{"formula": "orthorhombic MoW₂Nb₂ (010)", "sg": "Fmm2", "case": "4.5-Å-thick slab", "xc": "GGA-PBEsol", "specific surface energy [J m⁻²]": 3.0}
{"formula": "monoclinic InAg₂Sr₂ (010)", "sg": "C2/c", "case": "12.2-Å-thick slab", "xc": "PET-OMat-S (machine-learned potential)", "specific surface energy [J m⁻²]": 0.6}
{"formula": "tetragonal Au₄Ni (101)", "sg": "I4/m", "case": "10.0-Å-thick slab", "xc": "GGA-PBEsol", "specific surface energy [J m⁻²]": 1.5}
{"formula": "orthorhombic RuZr₃O (110)", "sg": "Cmcm", "case": "12.6-Å-thick slab", "xc": "GGA-PBEsol", "specific surface energy [J m⁻²]": 2.0}
{"formula": "KSrRhH6", "sg": "F-43m", "case": "(110) surface, 10.8 Å film", "xc": "mBEEF", "remark": "doubtful: it includes the strain energy of another functional's geometry", "specific surface energy [J m⁻²]": 0.4}
{"formula": "tetragonal AuPtCa₄ (101)", "sg": "P4/mmm", "case": "16.2-Å-thick slab", "xc": "mBEEF", "remark": "doubtful: it includes the strain energy of another functional's geometry", "specific surface energy [J m⁻²]": 0.4}
{"formula": "tetragonal Zn₂AuMg (100)", "sg": "I4/mmm", "case": "10.1-Å-thick slab", "xc": "PET-MAD-S 1.6 (machine-learned potential)", "specific surface energy [J m⁻²]": 1.1}
{"formula": "monoclinic Ni₂Ge₃O₈ (100)", "sg": "C2/m", "case": "14.1-Å-thick slab", "xc": "HSE", "specific surface energy [J m⁻²]": 0.5}
{"formula": "MnRu2Sn", "sg": "Fm-3m", "case": "(110) surface, 6.5 Å film", "xc": "HSE", "remark": "not the ground state; doubtful: it includes the strain energy of another functional's geometry", "specific surface energy [J m⁻²]": 1.9}
{"formula": "tetragonal TaHfC₂ (100)", "sg": "P4/nmm", "case": "9.6-Å-thick slab", "xc": "r²SCAN", "remark": "doubtful: it includes the strain energy of another functional's geometry", "specific surface energy [J m⁻²]": 3.6}
{"formula": "Ce2Ru2Al", "sg": "Cmce", "case": "(110) surface, 10.1 Å film", "xc": "HSEsol", "remark": "doubtful: it includes the strain energy of another functional's geometry", "specific surface energy [J m⁻²]": 1.1}
{"formula": "Ta4CoSi", "sg": "P4/mcc", "case": "(101) surface, 7.7 Å film", "xc": "HISS", "remark": "doubtful: it includes the strain energy of another functional's geometry", "specific surface energy [J m⁻²]": 3.1}
{"formula": "MoPd4", "sg": "R-3m", "case": "(10-11) surface, 7.1 Å film", "xc": "EAM (force field)", "specific surface energy [J m⁻²]": 1.7}
{"formula": "orthorhombic FeMnB₃ (001)", "sg": "Cmcm", "case": "8.8-Å-thick slab", "xc": "r²SCAN+rVV10", "remark": "doubtful: it includes the strain energy of another functional's geometry", "specific surface energy [J m⁻²]": 2.9}
{"formula": "orthorhombic NiPS (110)", "sg": "Pca2₁", "case": "7.7-Å-thick slab", "xc": "GGA-PBEsol", "specific surface energy [J m⁻²]": 1.0}
{"formula": "cubic MoNaF₆ (001)", "sg": "Fm3̄m", "case": "8.3-Å-thick slab", "xc": "r²SCAN", "specific surface energy [J m⁻²]": 0.0}
{"formula": "tetragonal Ga₂GeS (110)", "sg": "I4̄2d", "case": "4.0-Å-thick slab", "xc": "MACE-MPA-0+D3(BJ) (machine-learned potential)", "specific surface energy [J m⁻²]": 0.6}
{"formula": "L21 InPd₂Zr (110)", "case": "4.6-Å-thick slab", "xc": "PET-OMAD-S (machine-learned potential)", "specific surface energy [J m⁻²]": 1.3}
{"formula": "monoclinic Ni₃PdCo (010)", "sg": "Cm", "case": "5.1-Å-thick slab", "xc": "r²SCAN", "specific surface energy [J m⁻²]": 2.2}
{"formula": "tetragonal Al₄Ru₅Ti (110)", "sg": "P4/mmm", "case": "8.5-Å-thick slab", "xc": "r²SCAN", "specific surface energy [J m⁻²]": 2.5}
{"formula": "tetragonal AlTa₂ (101)", "sg": "I4/mcm", "case": "17.8-Å-thick slab", "xc": "WC", "remark": "doubtful: it includes the strain energy of another functional's geometry", "specific surface energy [J m⁻²]": 2.6}
{"formula": "ScAu8Ag2", "sg": "C2/m", "case": "(100) surface, 14.3 Å film", "xc": "GGA-PBEsol", "specific surface energy [J m⁻²]": 1.2}
{"formula": "orthorhombic PbBa₂ (001)", "sg": "Pnma", "case": "10.6-Å-thick slab", "xc": "SG4", "remark": "doubtful: it includes the strain energy of another functional's geometry", "specific surface energy [J m⁻²]": 0.6}
{"formula": "orthorhombic CdSrBaAs₂ (100)", "sg": "Cmc2₁", "case": "6.7-Å-thick slab", "xc": "HSE", "specific surface energy [J m⁻²]": 0.8}
{"formula": "orthorhombic Ag₂Te₃ (010)", "sg": "Immm", "case": "8.7-Å-thick slab", "xc": "HISS", "remark": "doubtful: it includes the strain energy of another functional's geometry", "specific surface energy [J m⁻²]": 0.4}
{"formula": "Ti4Nb4Rh", "sg": "I4/mmm", "case": "(110) surface, 13.6 Å film", "xc": "SG4", "remark": "doubtful: it includes the strain energy of another functional's geometry", "specific surface energy [J m⁻²]": 2.4}
{"formula": "YHfSb", "sg": "P4/nmm", "case": "(100) surface, 8.5 Å film", "xc": "DFT-LDA", "specific surface energy [J m⁻²]": 1.7}
{"formula": "La2AlSi", "sg": "Amm2", "case": "(010) surface, 6.7 Å film", "xc": "r²SCAN", "specific surface energy [J m⁻²]": 1.2}
{"formula": "CdSnO3", "sg": "Pnma", "case": "(100) surface, 8.4 Å film", "xc": "MACE-MPA-0+D3(BJ) (machine-learned potential)", "specific surface energy [J m⁻²]": 1.5}
{"formula": "monoclinic PtRhSr₄ (001)", "sg": "C2/c", "case": "8.3-Å-thick slab", "xc": "GGA-PBEsol", "specific surface energy [J m⁻²]": 0.7}
{"formula": "orthorhombic Ga₂PtZr (001)", "sg": "Pnma", "case": "4.9-Å-thick slab", "xc": "vdW-DF3-opt2", "remark": "doubtful: it includes the strain energy of another functional's geometry", "specific surface energy [J m⁻²]": 1.8}
{"formula": "MgPt2Si2", "sg": "C2/m", "case": "(010) surface, 10.3 Å film", "xc": "WC", "remark": "doubtful: it includes the strain energy of another functional's geometry", "specific surface energy [J m⁻²]": 2.2}